Simulation summary

crystal & space group & case & theory & net magnetic moment μ [μB/atom] \\
\hline
FeNiSn & F-43m & - & WC & 1.11 \\
tetragonal MgIr2CoC & P4/mmm, #123 & - & PBEsol & 0.07 \\
orthorhombic PtNi7 & Cmmm, #65 & +0.8% biaxial strain parallel to (001) & PBEsol & 0.61 \\
monoclinic Cs4TiVF10 & C2/m, #12 & constrained to the Rb4TiVF10 lattice & HSE12s & 0.19 \\
rhombohedral Sr8RuRhO12 & R-3, #148 & - & HSE06 & 0.14 \\
tetragonal Pt4AuNi5 & P4/mmm, #123 & - & HSEsol & 0.70 \\
MnCN2 & P63/mmc & on the lattice of CoCN2 & r²SCAN & 1.15 \\
orthorhombic copper germanate & - & [001]–[100] shear strain: +3% & optB88-vdW & 0.18 \\